| Crystal | Space group | Functional | Result |
|---|---|---|---|
| K4 O8 Tl1 Y3 | R3̄m | r²SCAN | mean net atomic charge of K from Bader analysis 0.81 e; mean net atomic charge of Tl from Bader analysis 1.45 e; mean net atomic charge of Y from Bader analysis 2.18 e; mean net atomic charge of O from Bader analysis -1.40 e |
| K2 Li2 Np1 Te4 | C2/m | r²SCAN+rVV10 | mean net atomic charge of K from Bader analysis 0.81 e; mean net atomic charge of Li from Bader analysis 0.87 e; mean net atomic charge of Np from Bader analysis 1.72 e; mean net atomic charge of Te from Bader analysis -1.27 e |
| Ba2 In4 Pd5 | Fmmm | r²SCAN | mean net atomic charge of Ba from Bader analysis 1.29 e; mean net atomic charge of Pd from Bader analysis -0.72 e; mean net atomic charge of In from Bader analysis 0.25 e |
| Al3 Au2 Hf2 Pt1 Zr1 | Amm2 | r²SCAN | mean net atomic charge of Hf from Bader analysis 1.75 e; mean net atomic charge of Zr from Bader analysis 1.69 e; mean net atomic charge of Pt from Bader analysis -3.92 e; mean net atomic charge of Au from Bader analysis -3.06 e; mean net atomic charge of Al from Bader analysis 1.62 e |
| C₁₄H₁₆CdCl₄N₂ | P2₁/c | r²SCAN+rVV10 | mean net atomic charge of N from Bader analysis -1.19 e; mean net atomic charge of H from Bader analysis 0.23 e; mean net atomic charge of Cd from Bader analysis 1.22 e; mean net atomic charge of C from Bader analysis 0.02 e; mean net atomic charge of Cl from Bader analysis -0.69 e |
| Ca2MnWO6 | R3 | r²SCAN+U | mean net atomic charge of Ca from Bader analysis 1.61 e; mean net atomic charge of Mn from Bader analysis 1.57 e; mean net atomic charge of W from Bader analysis 3.17 e; mean net atomic charge of O from Bader analysis -1.33 e |
| Ni2PtSi4 | R-3m | r²SCAN | mean net atomic charge of Ni from Bader analysis -0.84 e; mean net atomic charge of Pt from Bader analysis -1.02 e; mean net atomic charge of Si from Bader analysis 0.68 e |
| hexavanadium tridecaoxide (V₆O₁₃) | Cm | r²SCAN+U | mean net atomic charge of V from Bader analysis 2.27 e; mean net atomic charge of O from Bader analysis -1.05 e |
| La1 S3 Tm1 | Pnma | r²SCAN | mean net atomic charge of La from Bader analysis 1.94 e; mean net atomic charge of Tm from Bader analysis 1.98 e; mean net atomic charge of S from Bader analysis -1.31 e |
| Ag1 Al2 Ta1 | P4/mmm | r²SCAN | mean net atomic charge of Ta from Bader analysis -0.25 e; mean net atomic charge of Ag from Bader analysis -0.77 e; mean net atomic charge of Al from Bader analysis 0.51 e |
| Ba1 Ge2 Rh2 Sr1 | P4mm | r²SCAN+rVV10 | mean net atomic charge of Ba from Bader analysis 1.05 e; mean net atomic charge of Sr from Bader analysis 1.14 e; mean net atomic charge of Rh from Bader analysis -0.61 e; mean net atomic charge of Ge from Bader analysis -0.48 e |
| beta-GaAlO₃ | - | r²SCAN | mean net atomic charge of Ga from Bader analysis 1.95 e; mean net atomic charge of Al from Bader analysis 2.59 e; mean net atomic charge of O from Bader analysis -1.51 e |
| As2 Ce1 O8 Sr1 | I4̄ | r²SCAN | mean net atomic charge of Sr from Bader analysis 1.67 e; mean net atomic charge of Ce from Bader analysis 2.53 e; mean net atomic charge of As from Bader analysis 2.85 e; mean net atomic charge of O from Bader analysis -1.24 e |
| gold dichloride (AuCl₂) | P1̄ | r²SCAN+rVV10 | mean net atomic charge of Au from Bader analysis 0.64 e; mean net atomic charge of Cl from Bader analysis -0.32 e |
| PdAu14In | Amm2 | r²SCAN | mean net atomic charge of Pd from Bader analysis -0.05 e; mean net atomic charge of Au from Bader analysis -0.06 e; mean net atomic charge of In from Bader analysis 0.94 e |
| La6RhTe2 | P-62m | r²SCAN+rVV10 | mean net atomic charge of La from Bader analysis 0.82 e; mean net atomic charge of Rh from Bader analysis -1.88 e; mean net atomic charge of Te from Bader analysis -1.51 e |
| yttrium hypocarbide (Y₂C) | P6₃/mmc | r²SCAN | mean net atomic charge of Y from Bader analysis 1.25 e; mean net atomic charge of C from Bader analysis -2.40 e |
| Co2 Fe3 O24 P6 Ti1 | R3 | r²SCAN+U | mean net atomic charge of Co from Bader analysis 1.66 e; mean net atomic charge of Fe from Bader analysis 2.06 e; mean net atomic charge of Ti from Bader analysis 2.48 e; mean net atomic charge of P from Bader analysis 3.90 e; mean net atomic charge of O from Bader analysis -1.47 e |
| Cu1 Ni6 Ta1 | P6̄m2 | r²SCAN | mean net atomic charge of Ta from Bader analysis 1.29 e; mean net atomic charge of Ni from Bader analysis -0.24 e; mean net atomic charge of Cu from Bader analysis 0.13 e |
| K2 S1 Se1 Sn1 | P2₁/m | r²SCAN+rVV10 | mean net atomic charge of K from Bader analysis 0.80 e; mean net atomic charge of Sn from Bader analysis 0.66 e; mean net atomic charge of Se from Bader analysis -1.01 e; mean net atomic charge of S from Bader analysis -1.25 e |
| Al3 Mo1 | C2/m | r²SCAN | mean net atomic charge of Mo from Bader analysis -2.48 e; mean net atomic charge of Al from Bader analysis 0.83 e |
| Cu1 In1 Mg6 | I4/mmm | r²SCAN | mean net atomic charge of Mg from Bader analysis 0.61 e; mean net atomic charge of Cu from Bader analysis -1.46 e; mean net atomic charge of In from Bader analysis -2.23 e |
| ZrNiRu2B | P4/mmm | r²SCAN | mean net atomic charge of Zr from Bader analysis 1.75 e; mean net atomic charge of Ni from Bader analysis -0.24 e; mean net atomic charge of Ru from Bader analysis -0.59 e; mean net atomic charge of B from Bader analysis -0.32 e |
| Y1 Zr1 | Pbcm | r²SCAN | mean net atomic charge of Y from Bader analysis 0.84 e; mean net atomic charge of Zr from Bader analysis -0.84 e |